Crystal & Symmetry & Theory & Remark & m$_e$* [m0] \\
\hline
LiBiTi2O6 & Pmm2 & TASK & doubtful & 1.48 \\